DFT results

[WC] ZnCdSn2As2P2 (P1) (remark: doubtful: it includes the strain energy of another functional's geometry): alloy formation enthalpy from the Cc parent compounds ZnSnAsP and CdSnAsP = 5.295 meV per atom